First-principles data

FeB-type hafnium monosilicide by r2SCAN meta-GGA → relative increase in electrical resistivity with temperature at 300 K 0.39 % per K, specific electrical resistance at 77 K 2.4 μΩ cm, electrical resistivity ρ at 300 K of a 8 nm wire oriented along the most favourable of the three axes 52 μΩ cm, current-weighted electron mean free path at 300 K 19 nm, Drude scattering time τ at 300 K 32 fs, κ_el at 300 K from the Wiedemann–Franz relation 41 W/mK
TbSnGe (terbium tin germanide) [#63] by r2SCAN meta-GGA → relative increase in electrical resistivity with temperature at 300 K 0.35 % per K, specific electrical resistance at 77 K 3.7 μΩ cm, electrical resistivity ρ at 300 K of a 8 nm wire oriented along the most favourable of the three axes 23 μΩ cm, current-weighted electron mean free path at 300 K 8.3 nm, Drude scattering time τ at 300 K 9.2 fs, κ_el at 300 K from the Wiedemann–Franz relation 38 W/mK
Zr6ON [#148] by r2SCAN meta-GGA → relative increase in electrical resistivity with temperature at 300 K 0.38 % per K, specific electrical resistance at 77 K 8.3 μΩ cm, electrical resistivity ρ at 300 K of a 8 nm wire oriented along the most favourable of the three axes 69 μΩ cm, current-weighted electron mean free path at 300 K 3.9 nm, Drude scattering time τ at 300 K 12 fs, κ_el at 300 K from the Wiedemann–Franz relation 12 W/mK
YMgCu4 [F-43m] by r2SCAN meta-GGA → relative increase in electrical resistivity with temperature at 300 K 0.36 % per K, specific electrical resistance at 77 K 2.2 μΩ cm, electrical resistivity ρ at 300 K of a 8 nm wire oriented along the most favourable of the three axes 28 μΩ cm, current-weighted electron mean free path at 300 K 11 nm, Drude scattering time τ at 300 K 17 fs, κ_el at 300 K from the Wiedemann–Franz relation 55 W/mK
Ti4C3N [#166] by r2SCAN meta-GGA → relative increase in electrical resistivity with temperature at 300 K 0.52 % per K, specific electrical resistance at 77 K 0.58 μΩ cm, electrical resistivity ρ at 300 K of a 8 nm wire oriented along the most favourable of the three axes 30 μΩ cm, current-weighted electron mean free path at 300 K 13 nm, Drude scattering time τ at 300 K 18 fs, κ_el at 300 K from the Wiedemann–Franz relation 53 W/mK
Sc4SbTe3 [#139] by PBEsol+SOC → relative increase in electrical resistivity with temperature at 300 K 0.35 % per K, specific electrical resistance at 77 K 6.9 μΩ cm, electrical resistivity ρ at 300 K of a 8 nm wire oriented along the most favourable of the three axes 43 μΩ cm, current-weighted electron mean free path at 300 K 4.1 nm, Drude scattering time τ at 300 K 7.2 fs, κ_el at 300 K from the Wiedemann–Franz relation 19 W/mK
Ti3AlN2 MAX phase by r2SCAN meta-GGA → relative increase in electrical resistivity with temperature at 300 K 0.47 % per K, specific electrical resistance at 77 K 3.7 μΩ cm, electrical resistivity ρ at 300 K of a 8 nm wire oriented along the most favourable of the three axes 78 μΩ cm, current-weighted electron mean free path at 300 K 3.6 nm, Drude scattering time τ at 300 K 10 fs, κ_el at 300 K from the Wiedemann–Franz relation 11 W/mK
CaPtSi3 (calcium platinum silicide) [#107] by PBEsol+SOC → relative increase in electrical resistivity with temperature at 300 K 0.39 % per K, specific electrical resistance at 77 K 2.9 μΩ cm, electrical resistivity ρ at 300 K of a 8 nm wire oriented along the most favourable of the three axes 42 μΩ cm, current-weighted electron mean free path at 300 K 8.3 nm, Drude scattering time τ at 300 K 10 fs, κ_el at 300 K from the Wiedemann–Franz relation 31 W/mK
Pd15P2 [R-3] by r2SCAN meta-GGA → relative increase in electrical resistivity with temperature at 300 K 0.35 % per K, specific electrical resistance at 77 K 3.7 μΩ cm, electrical resistivity ρ at 300 K of a 8 nm wire oriented along the most favourable of the three axes 47 μΩ cm, current-weighted electron mean free path at 300 K 13 nm, Drude scattering time τ at 300 K 28 fs, κ_el at 300 K from the Wiedemann–Franz relation 38 W/mK
ThCr2Si2-type BaRh2As2 [I4/mmm] by r2SCAN meta-GGA → relative increase in electrical resistivity with temperature at 300 K 0.35 % per K, specific electrical resistance at 77 K 7.1 μΩ cm, electrical resistivity ρ at 300 K of a 8 nm wire oriented along the most favourable of the three axes 49 μΩ cm, current-weighted electron mean free path at 300 K 4.1 nm, Drude scattering time τ at 300 K 7.5 fs, κ_el at 300 K from the Wiedemann–Franz relation 19 W/mK
beta-diniobium carbide [#162] by r2SCAN meta-GGA → relative increase in electrical resistivity with temperature at 300 K 0.40 % per K, specific electrical resistance at 77 K 4.2 μΩ cm, electrical resistivity ρ at 300 K of a 8 nm wire oriented along the most favourable of the three axes 47 μΩ cm, current-weighted electron mean free path at 300 K 6.0 nm, Drude scattering time τ at 300 K 14 fs, κ_el at 300 K from the Wiedemann–Franz relation 20 W/mK
ZrPtAl [P-62m] by r2SCAN meta-GGA → relative increase in electrical resistivity with temperature at 300 K 0.36 % per K, specific electrical resistance at 77 K 11 μΩ cm, electrical resistivity ρ at 300 K of a 8 nm wire oriented along the most favourable of the three axes 38 μΩ cm, current-weighted electron mean free path at 300 K 3.3 nm, Drude scattering time τ at 300 K 7.4 fs, κ_el at 300 K from the Wiedemann–Franz relation 12 W/mK
CoGe2 (cobalt digermanide) [#64] by r2SCAN meta-GGA → relative increase in electrical resistivity with temperature at 300 K 0.37 % per K, specific electrical resistance at 77 K 2.5 μΩ cm, electrical resistivity ρ at 300 K of a 8 nm wire oriented along the most favourable of the three axes 32 μΩ cm, current-weighted electron mean free path at 300 K 11 nm, Drude scattering time τ at 300 K 20 fs, κ_el at 300 K from the Wiedemann–Franz relation 40 W/mK
intermetallic Ta4NbW [#123] by PBEsol+SOC → relative increase in electrical resistivity with temperature at 300 K 0.36 % per K, specific electrical resistance at 77 K 2.5 μΩ cm, electrical resistivity ρ at 300 K of a 8 nm wire oriented along the most favourable of the three axes 19 μΩ cm, current-weighted electron mean free path at 300 K 4.5 nm, Drude scattering time τ at 300 K 6.6 fs, κ_el at 300 K from the Wiedemann–Franz relation 49 W/mK
intermetallic BaNi2Ga [#166] by r2SCAN meta-GGA → relative increase in electrical resistivity with temperature at 300 K 0.35 % per K, specific electrical resistance at 77 K 4.5 μΩ cm, electrical resistivity ρ at 300 K of a 8 nm wire oriented along the most favourable of the three axes 28 μΩ cm, current-weighted electron mean free path at 300 K 8.1 nm, Drude scattering time τ at 300 K 15 fs, κ_el at 300 K from the Wiedemann–Franz relation 31 W/mK
intermetallic TaW [#65] by r2SCAN meta-GGA → relative increase in electrical resistivity with temperature at 300 K 0.36 % per K, specific electrical resistance at 77 K 1.1 μΩ cm, electrical resistivity ρ at 300 K of a 8 nm wire oriented along the most favourable of the three axes 15 μΩ cm, current-weighted electron mean free path at 300 K 10 nm, Drude scattering time τ at 300 K 11 fs, κ_el at 300 K from the Wiedemann–Franz relation 96 W/mK
intermetallic Sc2MgGa2 [#127] by r2SCAN meta-GGA → relative increase in electrical resistivity with temperature at 300 K 0.37 % per K, specific electrical resistance at 77 K 6.0 μΩ cm, electrical resistivity ρ at 300 K of a 8 nm wire oriented along the most favourable of the three axes 37 μΩ cm, current-weighted electron mean free path at 300 K 4.3 nm, Drude scattering time τ at 300 K 9.8 fs, κ_el at 300 K from the Wiedemann–Franz relation 18 W/mK
ZrTa2N (zirconium tantalum nitride) [#129] by r2SCAN meta-GGA → relative increase in electrical resistivity with temperature at 300 K 0.37 % per K, specific electrical resistance at 77 K 5.3 μΩ cm, electrical resistivity ρ at 300 K of a 8 nm wire oriented along the most favourable of the three axes 42 μΩ cm, current-weighted electron mean free path at 300 K 3.7 nm, Drude scattering time τ at 300 K 6.9 fs, κ_el at 300 K from the Wiedemann–Franz relation 22 W/mK
La3Ta2N6 (lanthanum tantalum nitride) [#139] by PBEsol+SOC → relative increase in electrical resistivity with temperature at 300 K 0.39 % per K, specific electrical resistance at 77 K 11 μΩ cm, electrical resistivity ρ at 300 K of a 8 nm wire oriented along the most favourable of the three axes 70 μΩ cm, current-weighted electron mean free path at 300 K 5.6 nm, Drude scattering time τ at 300 K 8.8 fs, κ_el at 300 K from the Wiedemann–Franz relation 9.5 W/mK
La3SnO (lanthanum tin oxide) [#221] by r2SCAN meta-GGA → relative increase in electrical resistivity with temperature at 300 K 0.35 % per K, specific electrical resistance at 77 K 8.4 μΩ cm, electrical resistivity ρ at 300 K of a 8 nm wire oriented along the most favourable of the three axes 51 μΩ cm, current-weighted electron mean free path at 300 K 2.7 nm, Drude scattering time τ at 300 K 5.2 fs, κ_el at 300 K from the Wiedemann–Franz relation 17 W/mK
LaRuSi2 (lanthanum ruthenium silicide) [#11] by r2SCAN meta-GGA → relative increase in electrical resistivity with temperature at 300 K 0.38 % per K, specific electrical resistance at 77 K 6.0 μΩ cm, electrical resistivity ρ at 300 K of a 8 nm wire oriented along the most favourable of the three axes 58 μΩ cm, current-weighted electron mean free path at 300 K 5.7 nm, Drude scattering time τ at 300 K 9.5 fs, κ_el at 300 K from the Wiedemann–Franz relation 17 W/mK
intermetallic SrPdIn [#62] by r2SCAN meta-GGA → relative increase in electrical resistivity with temperature at 300 K 0.34 % per K, specific electrical resistance at 77 K 5.2 μΩ cm, electrical resistivity ρ at 300 K of a 8 nm wire oriented along the most favourable of the three axes 24 μΩ cm, current-weighted electron mean free path at 300 K 8.5 nm, Drude scattering time τ at 300 K 13 fs, κ_el at 300 K from the Wiedemann–Franz relation 29 W/mK
LaRh2B2C [I4/mmm] by r2SCAN meta-GGA → relative increase in electrical resistivity with temperature at 300 K 0.40 % per K, specific electrical resistance at 77 K 2.2 μΩ cm, electrical resistivity ρ at 300 K of a 8 nm wire oriented along the most favourable of the three axes 28 μΩ cm, current-weighted electron mean free path at 300 K 10 nm, Drude scattering time τ at 300 K 16 fs, κ_el at 300 K from the Wiedemann–Franz relation 46 W/mK
LaCuGe2 (lanthanum copper germanide) [#63] by r2SCAN meta-GGA → relative increase in electrical resistivity with temperature at 300 K 0.35 % per K, specific electrical resistance at 77 K 6.9 μΩ cm, electrical resistivity ρ at 300 K of a 8 nm wire oriented along the most favourable of the three axes 56 μΩ cm, current-weighted electron mean free path at 300 K 7.5 nm, Drude scattering time τ at 300 K 10 fs, κ_el at 300 K from the Wiedemann–Franz relation 20 W/mK